| compound | space group | case | method | remark | result |
|---|---|---|---|---|---|
| CsNa2SbSeS3 | Cm, no. 8 | - | DFT-PBEsol | without LO-TO splitting | highest zone-center phonon 365 cm-1 |
| La2Ag3NiAl2 | P3m1 | - | PBEsol+DMFT | - | largest lasting moment of a d shell in the paramagnet 0.081 μB; largest instantaneous moment of a d shell 0.993 μB; mass enhancement of the quasiparticles 1.066 |
| NiPtSb2 | P-3m1, no. 164 | - | DFT-r2SCAN | - | volume 19.0 Å³/atom |
| YScCu2O2Se2 | P4mm, no. 99 | - | SevenNet-0+D3(BJ) (machine-learned potential) | - | volume 15.1 Å³/atom |
| InMnVBr6 | P312, no. 149 | - | DFT-r2SCAN | - | lowest optical phonon at the zone centre (negative if imaginary) 37.41 cm⁻¹ |
| Ag2CaSrCl6 | R3, no. 146 | - | DFT-r2SCAN | doubtful | hole mass (harmonic mean over directions) 1.613 m_e |
| BeZn5Se6 | P3m1 | - | DFT-r2SCAN | - | volume 21.8 Å³/atom |
| B5N3PAs | Imm2 | - | SG4 | - | shear modulus (Hill average) 208.7 GPa; Young's modulus (Hill average) 491.2 GPa; Poisson's ratio (Hill average) 0.177; Vickers hardness (empirical estimate) 31.51 GPa; longitudinal speed of sound in a polycrystal 11.40 km/s; transverse speed of sound in a polycrystal 7.140 km/s |
| wurtzite CdO | - | - | DFT-r2SCAN | - | lowest optical phonon at the zone centre (negative if imaginary) 58.81 cm⁻¹ |
| B4PAsSb2 | I-42m, no. 121 | (001) biaxial strain, ε_∥ = +3%, ε_⊥ = 0 | r²SCAN+D3(BJ) | - | calculated band gap 0.79 eV |
| Ti2MoAlN2 | Imm2 | - | HISS | without LO-TO splitting | highest zone-center phonon 734 cm-1 |
| Ca2MgNSb | P4/mmm, no. 123 | in the unit cell of Ca2MgNBi | DFT (LDA) | - | calculated band gap 0.00 eV |